Computed values

- MnPt3 in P4/mmm, +1.6% biaxial strain in the (001) plane: r2SCAN density of electronic states g(E) within roughly 0.4 eV on either side of the Fermi level 0.868 states/eV per atom, maximum local spin moment 3.940 μB, mean biaxial stress (tension positive) 4.192 GPa [observed: unstrained MnPt3 (Cu3Au type, Pm-3m): ordered moment 3.64 μB (for Mn)]
- tetragonal CoTaW6 in P4/mmm, with the lattice vectors of TaW6Mo: rev-vdW-DF2 density of electronic states g(E) within roughly 0.2 eV on either side of the Fermi level 0.741 states/eV per atom, electron spin polarization in an energy window around EF -17.35 %, maximum local spin moment 1.273 μB
- tetragonal LiNa2SbSe4 in I-4: LDA harmonic average of the effective mass of holes over crystal directions 0.870 m₀
- tetragonal LiNa2PSe4 in I-4: PET-OMat-S (machine-learned potential) (remark: without LO-TO splitting) highest-frequency Γ mode without LO–TO splitting 404 cm⁻¹
- monoclinic Cu2HfSSe2 in C2/m: HSE06 computed energy band gap 1.45 eV
- rhombohedral Bi2Ga7P2Sb3 in R3m, P = 4 GPa: r2SCAN mean atomic volume 25.5 Å^3/atom
- trigonal Hf2PtS8Ta in P3m1: HSE06 density of electronic states g(E) within roughly 0.4 eV on either side of the Fermi level 0.169 states/eV per atom
- TaZr3Co4 in Pmmm: SCAN density of electronic states g(E) within roughly 0.2 eV on either side of the Fermi level 0.640 states/eV per atom, electron spin polarization in an energy window around EF 54.98 %, maximum local spin moment 1.532 μB
- monoclinic ordered ZnS0.4Se0.2Te0.4 in Cm: BLYP+D3(BJ) enthalpy of formation -0.67 eV/atom
- Pt2Fe5Pd3 in P2/m, on the lattice of Mn2Fe5Pd3: optB86b-vdW net magnetization 1.53 Bohr magnetons per atom
- Mg3Al2S6 in R3, on the lattice of Mg3Al2Se6: r2SCAN bulk modulus B 28 GPa
- orthorhombic AlHgZr2 in Cmmm: BEEF-vdW mean atomic volume 20.6 Å^3/atom
- CaLaAgS2Se in Cmcm, on the lattice of PbLaAgS2Se: GW (G₀W₀@r²SCAN) computed minimum direct band gap 2.942 eV
- trigonal NiRh2 in P-3m1: LDA computed energy band gap 0.00 eV
- tetragonal Br2Cl2Rb2Zn in I4/mmm: LDA minimum optical phonon frequency ω_min at the Γ point (imaginary modes negative) 54.03 cm⁻¹
- GeH2ClI in Pna21, at 8 GPa: r²SCAN+D3(BJ) computed minimum direct band gap 3.453 eV